Computed values

Formula, System, Theory, Remark, Result
free-standing (001) slab of polar orthorhombic (Pca21) ZrO2 with 6 cation layers, "polar axis c, 1×2 cell, with 2 × (OH⁻ added on the positive face and H⁺ added on the negative face), doped with 2 Sc for Zr and 1 O vacancy per 53 Å² cell, dopants in the outermost cation layer at the polarization's positive face", r2SCAN+rVV10, not checked against measurements; includes a lasting rearrangement of the host; sensitive to the arrangement of H; the k-mesh can miss a band edge, IP of the P+ surface 6.75 eV; ionization potential of the negatively polarized surface 5.70 eV; electron affinity of the positive polar surface 2.77 eV; electron affinity of the negative polar surface 1.72 eV; calculated band gap (counting any surface states) 3.98 eV
free-standing slab model of the anatase (I41/amd) TiO2 (101) surface containing 6 cation layers, "2×1 cell, bare, doped with 1 Ge for Ti per 39 Å² cell, dopants in the second cation layer", one-shot HSE06 on r2SCAN+rVV10 orbitals and geometries, not checked against measurements; the k-mesh can miss a band edge, ionisation potential of the dopant-side surface 8.36 eV; ionization energy at the surface far from the dopants 8.40 eV
a free-standing (010) film of 6 cation layers cut from polar orthorhombic (Pca21) HfO2, "polar axis c, 2×1 cell, bare, doped with 1 Ti for Hf per 53 Å² cell, dopants in the middle layers", one-shot HSE06 on r2SCAN+rVV10 orbitals and geometries, not checked against measurements; the k-mesh can miss a band edge, "ionization potential, face with the higher vacuum level before doping 8.94 eV; ionisation energy at the face with the lower vacuum level before doping 8.89 eV; EA of the face with the higher vacuum level before doping 4.24 eV; electron affinity at the face with the lower vacuum level before doping 4.19 eV; calculated band gap (counting any surface states) 4.70 eV"
"unsupported w-ZnO(0001) film (P6_3mc, 7 cation layers)", "2×2 cell, with 2 × (OH⁻ added on the positive face and H⁺ added on the negative face), doped with 1 Ga for Zn and 1 N for O per 36 Å² cell, dopants in the outermost cation layer at the polarization's negative face", one-shot HSE06 on r2SCAN+rVV10 orbitals and geometries, not checked against measurements; sensitive to the arrangement of H; the k-mesh can miss a band edge, IP of the P+ surface 5.32 eV; ionization potential of the negatively polarized surface 5.72 eV; electron affinity of the positive polar surface 2.68 eV; electron affinity of the negative polar surface 3.08 eV; calculated band gap (counting any surface states) 2.64 eV
free-standing (-111) slab of monoclinic (P21/c) ZrO2 with 6 cation layers, "bare, doped with 1 N for O and 1 F for O per 44 Å² cell, dopants in the outermost cation layer", r2SCAN+rVV10, not checked against measurements; the k-mesh can miss a band edge, ionisation potential of the dopant-side surface 6.52 eV; ionization energy at the surface far from the dopants 6.82 eV; electron affinity (EA) at the face closest to the dopants 2.65 eV; electron affinity χ on the far side of the film 2.96 eV; calculated band gap (counting any surface states) 3.86 eV
a free-standing (001) film of 8 cation layers cut from tetragonal (P42/nmc) Hf0.5Zr0.5O2, "indexed on a 3.6 × 3.6 × 5.2 Å cell, Hf and Zr in alternate planes, with 2 H2O taken up on each face per 26 Å² cell", HSE06 on r2SCAN+rVV10 geometries, this method missed its lab check; it may have no barrier to the lower form; sensitive to the arrangement of H; only metastable; the k-mesh can miss a band edge, bulk-referenced IP of the surface with the higher vacuum energy 6.93 eV; bulk-referenced IP of the surface with the lower vacuum energy 6.07 eV
"freestanding (100)-oriented film of rocksalt MgO (Fm-3m, 8 cation layers thick)", "2×2 cell, with 4 HF taken up on each face per 35 Å² cell", one-shot HSE06 on r2SCAN+rVV10 orbitals and geometries, this method missed its lab check; sensitive to the arrangement of H; the k-mesh can miss a band edge, ionisation energy from the bulk band edge (mean of both faces) 6.26 eV
free-standing (100) slab of monoclinic (P21/c) HfO2 with 6 cation layers, with 1 × (3 O replaced by 2 N) on each face per 27 Å² cell, HSE06 on r2SCAN+rVV10 geometries, this method missed its lab check; the k-mesh can miss a band edge, ionisation energy from the bulk band edge (mean of both faces) 6.55 eV